Computed values

Compound & Symmetry & Case & Functional & Remark & γ$_{surf}$ [J m⁻²] & measured \\
\hline
L10 NiCu(101) & - & film thickness 8.0 Å & PET-MAD-S 1.6 (machine-learned potential) & - & 1.98 & - \\
NaCl-type InAs(001) & - & film thickness 14.4 Å & DFT-PBE & - & 0.31 & InAs (F-43m): surface energy = 0.43 J/m² (single crystal, (110) face, indentation) \\
In$_3$PSb$_2$(010) & Imm2, No. 44 & film thickness 6.7 Å & DFT (LDA) & doubtful: it includes the strain energy of another functional's geometry & 0.59 & - \\
ordered ZnSe$_{0.2}$Te$_{0.8}$(100) & Imm2, No. 44 & film thickness 6.4 Å & PET-OMat-S (machine-learned potential) & - & 0.25 & - \\
zircon-type LaVO$_4$(110) & - & film thickness 10.5 Å & DFT (LDA) & doubtful: it includes the strain energy of another functional's geometry & 0.85 & - \\
TiO$_2$-II(010) & - & film thickness 5.4 Å & rigid-ion Morse (force field) & doubtful & 1.20 & TiO2 (rutile, P42/mnm): mean surface energy = 2.2 J/m² (anhydrous surface) \\
cubic Mg$_2$Ge(111) & - & film thickness 18.4 Å & DFT-PBE & doubtful: it includes the strain energy of another functional's geometry & 0.57 & - \\
ordered W$_{0.5}$Mo$_{0.5}$Si$_2$(110) & Cmme, No. 67 & film thickness 3.9 Å & PET-OMAD-S (machine-learned potential) & - & 2.78 & - \\
tetragonal YC2 & I4/mmm & (100) surface, 5.4 Å film & PET-OMat-S (machine-learned potential) & - & 1.19 & - \\
CuPt-ordered Ga$_{0.5}$Al$_{0.5}$As(11-20) & - & film thickness 8.0 Å & DFT-PBEsol & - & 0.74 & - \\
Mg$_2$Pt$_3$O$_8$(0001) & R-3m, No. 166 & film thickness 4.8 Å & MACE-MPA-0+D3(BJ) (machine-learned potential) & - & 1.08 & - \\
AuAlGa(110) & F-43m, No. 216 & film thickness 10.6 Å & r2SCAN+D3(BJ) & doubtful: it includes the strain energy of another functional's geometry & 1.35 & - \\
ordered Ge$_{0.5}$Si$_{0.5}$O$_2$(100) & Pmn2$_1$, No. 31 & film thickness 8.3 Å & DFT-PBE & doubtful: it includes the strain energy of another functional's geometry & 1.94 & - \\
Nb$_2$CN(001) & Pmmn, No. 59 & film thickness 12.5 Å & DFT-PBE & doubtful: it includes the strain energy of another functional's geometry & 1.94 & - \\
Hg2In & I4/mmm & (100) surface, 7.3 Å film & LDA (VWN) & doubtful: it includes the strain energy of another functional's geometry & 0.54 & - \\
MnCo$_2$Pd(110) & P4mm, No. 99 & film thickness 7.8 Å & PET-OMat-S (machine-learned potential) & - & 1.88 & - \\
AlBP$_2$(010) & Cm, No. 8 & film thickness 8.3 Å & DFT (r2SCAN) & doubtful: it includes the strain energy of another functional's geometry & 0.81 & - \\
ordered Ta$_{0.5}$Nb$_{0.5}$P$_2$(010) & Cm, No. 8 & film thickness 4.9 Å & revTPSS & doubtful: it includes the strain energy of another functional's geometry & 2.14 & - \\
CdInAlO$_4$(11-20) & R3m, No. 160 & film thickness 8.4 Å & DFT-PBE & - & 0.76 & - \\
Au$_3$Cu(111) & Pm-3m, No. 221 & film thickness 4.6 Å & DFT (r2SCAN) & - & 0.91 & - \\
CaGaAl$_2$As(11-20) & P3m1, No. 156 & film thickness 8.5 Å & DFT-PBE & - & 0.60 & - \\
Sn2PbSi & P21/m & (010) surface, 6.7 Å film & PET-MAD-S 1.6 (machine-learned potential) & - & 0.69 & - \\
InGaN2 & R3m & (11-20) surface, 8.4 Å film & PET-MAD-S 1.6 (machine-learned potential) & - & 1.47 & - \\
ordered Ga$_{0.8}$Al$_{0.2}$As(010) & Cm, No. 8 & film thickness 8.2 Å & AM05 & doubtful: it includes the strain energy of another functional's geometry & 0.65 & - \\
Fe2Ni3 & R-3m & (10-11) surface, 6.4 Å film & EAM (force field) & - & 1.86 & - \\
NaCrSe$_2$(11-20) & R-3m, No. 166 & film thickness 7.6 Å & MACE-MPA-0 (machine-learned potential) & - & 0.56 & - \\
Ge$_2$N$_2$O(010) & Cmc2$_1$, No. 36 & film thickness 5.8 Å & DFT-PBE & - & 1.45 & - \\
MoP(10-10) & P6$_3$/mmc, No. 194 & film thickness 11.1 Å & PW91 & doubtful: it includes the strain energy of another functional's geometry & 1.37 & - \\
WMoC(11-20) & P3m1, No. 156 & film thickness 6.1 Å & DFT-PBEsol & - & 3.52 & - \\
ordered Zr$_{0.5}$Ti$_{0.5}$Si(010) & P2$_1$/m, No. 11 & film thickness 7.4 Å & PW91 & doubtful: it includes the strain energy of another functional's geometry & 1.79 & - \\
PtNiSi$_2$(010) & Pmc2$_1$, No. 26 & film thickness 11.5 Å & DFT-PBE & doubtful: it includes the strain energy of another functional's geometry & 2.09 & - \\
ordered Sr$_{0.5}$Ca$_{0.5}$Te(110) & P4/mmm, No. 123 & film thickness 19.4 Å & DFT-PBEsol & - & 0.33 & - \\